DFT results

| compound | symmetry | case | functional | remark | surface energy σ [J/m2] |
|---|---|---|---|---|---|
| Co<sub>8</sub>La<sub>3</sub>(1 1 1) surface | Im-3m | - | r²SCAN | - | 1.21 |
| Ba<sub>16</sub>CuGa<sub>4</sub>N<sub>16</sub>Zn<sub>3</sub>(0 1 0) surface | P-1 | - | r2SCAN+rVV10 | - | 0.77 |
| FeBe2Si | F-43m | (111) surface | r²SCAN | perhaps lowered by a distortion | 1.35 |
| Co<sub>3</sub>Mn<sub>10</sub>N<sub>13</sub>(2 0 -1) surface | C2/m | - | r²SCAN | - | 1.16 |